Calculated properties

## A15 Mo3Al (Pm-3n)
PET-OMat-S (machine-learned potential) results
volume: 15.3 Å³ per atom